First-principles data

Formula	Case	Theory	Einstein frequency along the stiffest axis (all other atoms fixed) [1/cm]	Single-atom vibrational frequency along the axis of intermediate stiffness with all other atoms frozen [1/cm]	Lowest vibrational wavenumber from the single-atom partial Hessian (all other atoms frozen) [1/cm]
2H-AlN	(H_i + N_i) complex, charge -2, Cs symmetry, atom: the defect's N, with 1 N and 3 Al as neighbours	DFT-r2SCAN	849	591	561
alpha-quartz SiO2	(Al_Si + C_Si) complex, charge 0, C1 symmetry, atom: the defect's C, with 3 O as neighbours	DFT-r2SCAN	1384	1202	692